DFT results

Task: estimate the GGA-PBEsol result for orthorhombic Hf3Ga5 (Pmmm).
Answer: volume 17 Å³ per atom

Task: estimate the HSE result for Sr2GeO4 (I4/mmm).
Answer: calculated band gap 4.6 eV

Q: What does SevenNet-l3i5 (machine-learned potential) give for Nb2W3Pt (Cmmm)?
A: The formation energy is -0.1 eV per atom.

Task: estimate the HSE12s result for cubic perovskite LaCuO3 (at a pressure of 8 GPa).
Answer: calculated band gap 0.0 eV

Q: What does r²SCAN give for tetragonal CsBaP (P4/nmm)?
A: The calculated smallest direct gap is 1.402 eV.

Q: What does rSCAN give for trigonal HfSn4S4Se6 (P3m1)?
A: The hole mass (harmonic mean over directions) is 0.585 m_e.

Q: What does PET-OMat-S (machine-learned potential) give for cubic TiIrCu4 (F-43m) ((001)-plane biaxial strain: +2.4%)?
A: The volume is 13 Å³ per atom.

Task: estimate the LDA result for rhombohedral lithium thioantimonite (R-3) ((0001)-plane biaxial strain: -1%).
Answer: mean electron effective mass 0.99 electron masses